| formula | space group | system | theory | distance between W and its nearest neighbor S in the +3 charge state [Å] | distance between W and its nearest neighbor S in the +2 charge state [Å] | distance between W and its nearest neighbor Zn in the +1 charge state [Å] | distance between W and its nearest neighbor S in the 0 charge state [Å] | distance between W and its nearest neighbor S in the -1 charge state [Å] |
|---|---|---|---|---|---|---|---|---|
| cubic ordered ZnSe0.25S0.75 | P-43m, #215 | W_i center, ordered alloy | HSE06 | 2.57 | 2.60 | 2.60 | 2.36 | 2.42 |